Calculated properties

According to PBEsol on HSE06 geometries, an interstitial H atom adjacent to N substituting for O in hexagonal GeO2 (defect charge +1, electron spin 1/2, point symmetry ~C1) has a net spin on all the Ge atoms of -0.01 electrons, a net spin on all the H atoms of 0.04 electrons, a net spin on all the N atoms of 0.73 electrons and a net spin on all the O atoms of 0.24 electrons.
According to PBEsol on HSE06 geometries, an Y vacancy defect adjacent to Ge substituting for Y in bixbyite Y2O3 (q = -1, S = 1/2, 6-fold and 6-fold coordinated Y sites with mean O–Y distances of 2.28 and 2.28 Å, approximate C1 symmetry) (remark: this charge is never the stable one) has a net spin on all the Ge atoms of 0.00 electrons, a net spin on all the O atoms of 1.02 electrons and a net spin on all the Y atoms of -0.02 electrons.